DFT results

A neutral Y-on-Sc antisite defect (Y_{Sc}) (site 2 of 3) in YSc₂N₃ (yttrium scandium nitride) (Pmmm) (24-atom cell, from the pure elements) was studied in GGA-PBEsol, where its defect formation enthalpy ΔHf equals 0.86 eV.